Calculated properties

Q: What does DFT-r2SCAN give for the recoil ejection of WCl2 from the surface of tungsten (110) (clean starting surface, added chlorine coverage 7.1 nm⁻²) (kick along the outward normal to the group WCl2 as a whole with ligands that it shared with its neighbours, which has 10 W-W and 4 Cl-W bonds to the surface and whose W lies 1.93 Å below the highest atom, 0.85 nm² cell at 0 K)?
A: The ⟨d(W-W)⟩ to the surface before the kick is 2.91 Å, the mean Cl-W bond length between it and the substrate before the kick is 2.52 Å, the pre-kick mean W-Cl bond length in the group is 2.67 Å, the net charge of the group from Bader analysis before the impulse is -0.93 e, the pre-kick Bader charge of the kicked W is 0.23 e and the average Bader charge on the bonded W neighbours prior to recoil is 0.16 e.